- monoclinic HfO2 (P21/c), N on O's site next to interstitial H, on the O site with 3 Hf neighbours at a mean 2.08 Å, net spin 0 μB at charge +2 and 1 μB at charge +1: r2SCAN (remark: one charge is never the lowest (negative U); one vibration describes it poorly; the host also self-traps holes; such barriers missed their lab check, and real ones can be far lower) classical barrier for hole capture at charge state +1 (configuration-coordinate diagram) 0.46 eV
- β-silicon nitride, Si_N, N sublattice position coordinated by 3 Si atoms, mean separation 1.74 Å, total spin magnetization 1 μB (charge state 0), 0 μB (charge state -1), metastable state of the 0 defect: HSE06 (remark: one charge is never the lowest (negative U); such barriers missed their lab check, and real ones can be far lower) classical e⁻ capture barrier (CCD curve crossing, q_initial = 0) 1.54 eV, activation barrier for capture of an electron at charge 0, Marcus model 1.09 eV, Marcus activation energy for hole capture by the defect in charge state -1 0.44 eV
- α-quartz SiO2 (P3221), vacancy of Si, net spin 1 μB at charge -3 and 0 μB at charge -4, in a metastable form at charge -3: DD-r2SCAN (remark: an unsure charge correction; such barriers missed their lab check, and real ones can be far lower) classical e⁻ capture barrier (CCD curve crossing, q_initial = -3) 0.76 eV, activation barrier for capture of an electron at charge -3, Marcus model 0.80 eV
- silicon, H_i-Ag_Si pair, total magnetic moment 1 μB for q = +1 and 2 μB for q = 0: r2SCAN (remark: the spin is unsure; the carrier changes its orbital on the way; from an extrapolated curve; such barriers missed their lab check, and real ones can be far lower) classical barrier for hole capture at charge state 0 (configuration-coordinate diagram) 0.00 eV
- gallium(III) nitride, V_Ga-Mn_Ga pair, total magnetic moment 5 μB for q = 0 and 4 μB for q = -1: r2SCAN (remark: the spin is unsure; a lower electronic state was found; from an extrapolated curve; such barriers missed their lab check, and real ones can be far lower) classical e⁻ capture barrier (CCD curve crossing, q_initial = 0) 0.86 eV
- 4H-silicon carbide (P6_3mc, no. 186), Cu_Si, Si(h) site, total magnetization 1 μ_B (q = -2) and 0 μ_B (q = -3): HISS (remark: such barriers missed their lab check, and real ones can be far lower) classical e⁻ capture barrier (CCD curve crossing, q_initial = -2) 0.08 eV, activation barrier for capture of an electron at charge -2, Marcus model 0.08 eV